Calculated properties

β-NaS [P63/mmc], +1% biaxial strain in the (0001) plane by PBEsol → lattice constant a 4.501 Å, lattice constant c 9.991 Å, density 2.086 g/cm³, mean distance to the nearest neighbour 2.522 Å, shortest distance from S to its first shell of neighbours 2.158 Å, longest distance from S to its first shell of neighbours 2.158 Å [expt.: unstrained NaS (β, Li2O2 type, P63/mmc): a = 4.494, c = 10.228 Å (X-ray diffraction), density 2.05 g/cm³]
Cu3SbTe4 [I-42m, no. 121] by vdW-DF3-opt1 → volume 28 Å³/atom
Cu3AlGa2S6 [C2/m, no. 12] by r²SCAN → highest zone-centre vibration of the computed cell 441.8 cm⁻¹, energy of mixing from CuGaS2 and CuAlS2 in the R-3m structure 1.230 meV/atom
Ti2Ru3PtAl2 [I-4m2] by r²SCAN → calculated band gap 0.0 eV
NaBi2 [Fd-3m] by LDA (remark: doubtful) → formation energy -0.1 eV/atom
In3Si2Bi2 [C2/m, no. 12] by PBEsol → calculated band gap 0.0 eV
AlN [F-43m] by r²SCAN → shear modulus (Hill average) 133.3 GPa, Young's modulus (Hill average) 330.7 GPa, elastic constant C11 310.2 GPa, elastic constant C12 163.4 GPa, elastic constant C44 198.6 GPa, highest zone-centre vibration of the computed cell 729.1 cm⁻¹ [expt.: AlN (P63mc): shear modulus 126 GPa (ceramic, hot-pressed), Young's modulus 330 GPa (substrate ceramic)]
Cu10InSn [C2/m], -1.6% biaxial strain in the (010) plane by PBEsol → lowest optical phonon at the zone centre (negative if imaginary) 43.67 cm⁻¹
Ti2HgCl4 [C2/m, no. 12] by HSE06+D3(BJ) → calculated band gap 0.6 eV
HfTaNbC2 [C2] by LDA → calculated band gap 0.0 eV
AuRhO2 [P6_3/mmc, no. 194] by PET-MAD-S 1.6 (machine-learned potential) → bulk modulus 186 GPa
Sn3ZnO4 [Amm2], -3% biaxial strain in the (001) plane by r2SCAN+D3(BJ) → volume 16 Å³/atom
Sc2SbTe [P4/mmm, no. 123] by PBEsol → bulk modulus 72 GPa
PtIr2Cu [P4/mmm, no. 123] by HSE06 (remark: without LO-TO splitting) → highest zone-center phonon 238 cm-1
Ni6AlSi [P4/mmm, no. 123] by HSE06 (remark: doubtful) → volume 11 Å³/atom
TiVAl6 [P4/mmm, no. 123] by r²SCAN → volume 15 Å³/atom
FeRu3Pt4 [I4/mmm] by r²SCAN (remark: not the ground state; doubtful) → shear modulus (Hill average) 137.3 GPa, Young's modulus (Hill average) 350.7 GPa, highest zone-centre vibration of the computed cell 231.5 cm⁻¹, Poisson's ratio (Hill average) 0.278, longitudinal speed of sound in a polycrystal 5.202 km/s, transverse speed of sound in a polycrystal 2.887 km/s
3R-tantalum diselenide, at a pressure of 6 GPa by vdW-DF-cx → lowest optical phonon at the zone centre (negative if imaginary) 142.5 cm⁻¹
Ba2MgSi [Amm2, no. 38] by SevenNet-0 (machine-learned potential) → volume 38 Å³/atom
Pd5Ni [P4/mmm, no. 123] by HSE06 (remark: doubtful; without LO-TO splitting) → highest zone-center phonon 232 cm-1
CaHN [I4mm] by r2SCAN+D3(BJ) → formation energy -0.9 eV/atom
B2PAs [I-42d, no. 122], -3% uniaxial deformation along [110] by r2SCAN+D3(BJ) (remark: without LO-TO splitting) → highest zone-center phonon 825 cm-1
VWGe4 [C2/m] by r²SCAN → formation energy 0.0 eV/atom
MoPtAl2 [P4/mmm, no. 123] by HSE06 (remark: doubtful: differences from other cells or methods may come from unequal k-meshes, smearings or other settings) → elastic constant C44 80.65 GPa
MgWS4 [P2/c, no. 13] by r²SCAN (remark: without LO-TO splitting) → highest zone-center phonon 456 cm-1
SnGeSi4 [P3m1, no. 156], +1.6% uniaxial deformation along [0001] by r²SCAN → density of states within about 0.4 eV of the Fermi level 0.080 states/eV per atom, energy relative to the unstrained cell 2.928 meV/atom, uniaxial stress, positive in tension 2.535 GPa
MgPt2Si [I4/mmm, no. 139] by PBEsol (remark: without LO-TO splitting) → highest zone-center phonon 331 cm-1
Be4SO7 [F-43m, no. 216] by PBEsol → lowest optical phonon at the zone centre (negative if imaginary) 173.6 cm⁻¹, birefringence (extraordinary less ordinary index) 0.000
Cd2SeTe [P3m1, no. 156] by GAM (remark: without LO-TO splitting) → highest zone-center phonon 170 cm-1
CdHfO3 (cadmium hafnate) [R-3, no. 148] by SCAN+rVV10 → volume 13 Å³/atom
Cd3Zn4Te7 [R3m, no. 160] by PET-OMat-S (machine-learned potential) → volume 32 Å³/atom
Nb4W3Mo2 [P-3m1] by r2SCAN+SOC → calculated band gap 0.0 eV